First-principles data

Compound	Space group	Case	measured	Functional	Remark	Result
YFe	P63/mmc	-	-	DFT-HSE06	without LO-TO splitting	top optical phonon 426 cm-1
NiAuCu3In	P3m1	-	-	HSEsol	-	density of states within about 0.2 eV of the Fermi level 0.304 states/eV per atom
Ta4Ru2NiPdSn4	I-4, #82	-	-	DFT-PBEsol	-	energy of formation -0.26 eV/atom
BeCdZnSe3	Imm2, #44	-3.6% [010] uniaxial strain	-	DFT-HSE06	-	volume 22.3 Å³/atom
BaSrMnZn2As2O2	I4mm, #107	+0.5% biaxial strain parallel to (001)	-	DFT-PBEsol	-	density of states within about 0.2 eV of the Fermi level 0.356 states/eV per atom; spin polarisation near the Fermi level -74.18 %; largest spin moment on one atom 3.971 μB; energy relative to the unstrained cell 0.371 meV/atom; mean in-plane stress, positive in tension 0.677 GPa
TiIr	Pmma	-	TiIr (phase not stated): band gap = 0 eV (a metal, no gap)	rVV10	-	calculated band gap 0.00 eV
ZrSiSe4	I4_1/a, #88	-	-	DFT-r2SCAN	-	volume 22.3 Å³/atom
ZrVN2	P3m1, #156	+1% biaxial strain parallel to (0001)	-	DFT-PBEsol	-	density of states within about 0.4 eV of the Fermi level 0.647 states/eV per atom; energy relative to the unstrained cell 2.706 meV/atom; mean in-plane stress, positive in tension 2.740 GPa